{"formula": "Mg2AuCu", "sg": "Fm-3m", "xc": "PBEsol", "lowest optical-branch frequency at the BZ center (negative for an imaginary mode) [cm^-1]": 83.50, "λ_e-ph": 0.341, "conduction-electron mean free path at 300 K [nm]": 17.34}